HSE run on cubic yttrium oxide (space group Ia-3, #206), nitrogen-silicon pair (N_O–Si_Y), charge -1, spin 1/2, on the Y site with 6 O at a mean 2.28 Å, about C1 symmetry, nucleus: Y with 6 O at 2.19 to 2.62 Å, with the most spin (remark: hardly checked against measurements for such a metal; this charge is never the stable one; the orbital term is left out, and may be large; the isotropic part lacks core polarization) finished: ⁸⁹Y Fermi contact coupling a_iso = -77.9 MHz, Y-89 axial HFCC b (A∥ = a_iso + 2b) = -4.28 MHz
HSE run on m-hafnium oxide, tin-yttrium pair (Sn_Hf–Y_Hf), charge +1, spin 1, about C1 symmetry, nucleus: Y with 7 O at 2.20 to 2.38 Å, part of the defect, 2.25 Å from the atom with the most spin (remark: the isotropic part lacks core polarization) finished: ⁸⁹Y Fermi contact coupling a_iso = -2.91 MHz, Y-89 axial HFCC b (A∥ = a_iso + 2b) = -1.34 MHz
r2SCAN on HSE06 geometries run on wurtzite aluminum nitride, boron-yttrium pair (B_Al–Y_Al), charge +1, spin 1/2, about Cs symmetry, nucleus: Y with 5 N at 2.15 to 2.96 Å, part of the defect, 2.96 Å from the atom with the most spin (remark: the isotropic part lacks core polarization) finished: ⁸⁹Y Fermi contact coupling a_iso = 0.99 MHz, Y-89 axial HFCC b (A∥ = a_iso + 2b) = -0.54 MHz